DFT results

CoPtCu6 (space group P-6m2) by DFT (LDA) => volume 11.5 Å³/atom
CsScSe2 (space group C2/c) by DFT-r2SCAN (remark: doubtful: two programs disagree under PBEsol) => electron effective mass 1.53 m_e
Nb2Ti3Mo4 (space group P-3m1) by vdW-DF-cx => density of states within about 0.2 eV of the Fermi level 1.099 states/eV per atom
hcp aluminum (space group P6_3/mmc), -1.6% uniaxial strain along [0001] by DFT-r2SCAN => calculated band gap 0.00 eV [expt.: unstrained Al (Fm-3m): band gap 0 eV (a metal, no gap)]
Al3B2Sb5 (space group I-4m2), -3% biaxial strain in the (001) plane by DFT-HSE06 => calculated smallest direct gap 0.802 eV, energy relative to the unstrained cell 17.89 meV/atom, mean in-plane stress, positive in tension -4.115 GPa
ordered Hf0.25Ti0.75Ge (space group Pmmm), +1.12% shear strain between [100] and [010] by DFT (LDA) => density of states within about 0.2 eV of the Fermi level 0.547 states/eV per atom, energy relative to the unstrained cell 0.224 meV/atom, shear stress 0.395 GPa
Cr2Mn3Al (space group P4/mmm), +1.5% biaxial strain in the (100) plane by DFT-PBEsol => volume 11.3 Å³/atom
MnTe (space group P42/mnm) by DFT-r2SCAN (remark: not the ground state) => density 4.464 g/cm³, mean distance to the nearest neighbour 2.747 Å, lattice constant a 7.694 Å, lattice constant c 4.589 Å, mean distance from the Mn site to its 4 nearest neighbours 2.765 Å [expt.: MnTe (hexagonal, P63/mmc): density 6 g/cm³ (298 K)]
SnPtO4 (space group Cmmm) by SevenNet-l3i5 (machine-learned potential) (remark: without LO-TO splitting) => highest zone-center phonon 711 cm-1
Nd2Co2Al (space group Immm), at 5 GPa by DFT-PBEsol => magnetic moment 1.19 μB/atom
PdSi (palladium monosilicide) (space group C2/m), on the lattice of NiSi by DFT-PBEsol => density of states within about 0.2 eV of the Fermi level 0.238 states/eV per atom, shear modulus (Hill average) 76.36 GPa, Young's modulus (Hill average) 216.7 GPa, Poisson's ratio (Hill average) 0.419, longitudinal speed of sound in a polycrystal 7.614 km/s, transverse speed of sound in a polycrystal 2.842 km/s
SrMnPb (space group P4/nmm) by DFT-PBEsol (remark: not the ground state; doubtful) => magnetocrystalline anisotropy (positive for an easy axis) -0.033 meV/atom, magnetocrystalline anisotropy per volume (positive for an easy axis) -0.190 MJ/m³